{"compound": "Ru₂RhAl₃", "space_group": "Cmmm", "method": "PBEsol", "E_form [eV per atom]": -0.81}
{"compound": "MgSc₂ZrN₄", "space_group": "I4̄2m", "method": "PBEsol", "E_form [eV per atom]": -1.49}
{"compound": "AgMnInSe₃", "space_group": "P1", "method": "LDA", "remark": "doubtful: it includes the strain energy of another functional's geometry", "E_form [eV per atom]": -0.22}
{"compound": "MgTiRhGa", "space_group": "F4̄3m", "method": "LDA", "E_form [eV per atom]": -0.56}
{"compound": "LaSc₂O₄I", "space_group": "P4/mmm", "method": "LDA", "remark": "doubtful: the cell isn't fully relaxed", "E_form [eV per atom]": -3.41}
{"compound": "MoNi2Al", "space_group": "P4/mmm", "method": "LDA", "E_form [eV per atom]": -0.35}
{"compound": "Ti4Ir3RhSb4", "space_group": "P-43m", "method": "LDA", "remark": "doubtful: it includes the strain energy of another functional's geometry", "E_form [eV per atom]": -0.73}
{"compound": "HfTi₂C₂N", "space_group": "P3m1", "method": "HSE06", "remark": "doubtful: it includes the strain energy of another functional's geometry", "E_form [eV per atom]": -1.31}
{"compound": "Cd₅Hg₃S₈", "space_group": "P3m1", "method": "AM05", "remark": "doubtful: it includes the strain energy of another functional's geometry", "E_form [eV per atom]": -0.41}
{"compound": "ZnSnS₂", "space_group": "Pmc2₁", "method": "r2SCAN+rVV10", "E_form [eV per atom]": -0.60}
{"compound": "Ca₂La₄Pd₅Pt", "space_group": "I4/mmm", "method": "HSE06", "E_form [eV per atom]": -0.90}
{"compound": "PbGeS2", "space_group": "Amm2", "method": "rVV10", "E_form [eV per atom]": -0.51}